1. La₃Mn₂Sb₃O₁₄ [R3̄m, no. 166]: HSE maximum atom-resolved spin moment 4.587 Bohr magnetons
2. Ga₃BN₃P [P3m1, no. 156], N_{P}×, supercell size: 32 atoms: HISS theoretical largest energy gap near the Fermi level 2.188 eV, theoretical energy gap between occupied and unoccupied states 2.188 eV
3. Na₄TlI₅ (100) surface [Immm, no. 71], t_film = 9.1 Å: HSE theoretical band-gap energy 3.61 eV
4. Sc4IrCoNi2 [R-3m], (11-20) surface, 4.4 Å film: GGA-PBEsol work function φ 3.46 eV
5. Li₂O (001) surface [P4₂/mnm, no. 136], t_film = 4.6 Å: optB88-vdW CBM depth below vacuum 2.47 eV
6. 1T-VS2 [P-3m1]: r2SCAN+D3(BJ) net magnetic moment μ 0.33 μ_B/atom
7. Mn₃P [I4̄, no. 82]: GGA-PBEsol DOS within ~0.4 eV of EF 1.166 states/eV per atom, spin polarisation in the vicinity of the Fermi level -1.62 %, maximum atom-resolved spin moment 0.788 Bohr magnetons
8. TaSn₂S₄Se₂ [P3̄m1, no. 164], Ga_{Sn}, 1/8 substitution: DFT-LDA (remark: doubtful: it includes the strain energy of another functional's geometry) substitution energy -0.09 eV
9. Mg₅STe₃Se [Cm, no. 8]: r²SCAN V/N 29.6 A^3/atom
10. Sc₂Pd₂Ga [Immm, no. 71], Gaᵢ×, relative to the pure elements, supercell of 30 atoms: PET-OMAD-S (machine-learned potential) energy of formation -0.13 eV
11. AgSbS2 [P2/c], (001) surface, 5.4 Å film: HSEsol valence band maximum below the vacuum level 5.78 eV
12. Sr₅CaAs₄P₂ [Amm2, no. 38]: BEEF-vdW (remark: doubtful: the gap is so narrow that the bands may be inverted) conduction-band effective mass 0.22 m_0
13. In₃AlAsSb₃ [P3m1, no. 156], As_{Sb}× (site 1 of 3), relative to the pure elements, supercell of 32 atoms: GGA-PBEsol energy of formation -0.26 eV
14. VPt₈ (110) surface [I4/mmm, no. 139], t_film = 5.9 Å: WC (remark: doubtful: it includes the strain energy of another functional's geometry) specific surface energy 2.23 J m-2
15. delafossite PdCoO₂: vdW-DF2 DOS within ~0.4 eV of EF 0.349 states/eV per atom
16. InSn₃ [I4/mmm, no. 139], Ge_{In}, 1/8 substitution: HSE (remark: doubtful) DOS within ~0.4 eV of EF 0.426 states/eV per atom